Crystal	Symmetry	Theory	Result
Al2CuRu	#160	HISS	DOS near EF (about ±0.2 eV) 0.283 states/eV per atom
PtTe	#166	HISS	DOS near EF (about ±0.2 eV) 0.371 states/eV per atom; mean magnitude of the group velocity on the Fermi surface 9.716 10⁵ m/s